{"compound": "sapphire (Al₂O₃)", "system": "zirconium-hydrogen pair (Zr_Al–Hᵢ), C3 geometry, q = -1", "method": "r²SCAN", "bond length H-Al (at the defect) [Å]": 1.688, "net spin moment [μB]": 1}
{"compound": "zinc-blende AlAs", "space_group": "F-43m", "system": "O on As's site next to interstitial H, charge 0, Cs symmetry", "method": "RPBE at r²SCAN's lattice", "remark": "further local modes may be missing", "bond length H-Al (the shortest at the defect, 64-site cell, one k-point) [Å]": 1.691, "mean distance from O to 2 Al neighbours (for the defect's O, 64-site cell, one k-point) [Å]": 1.884}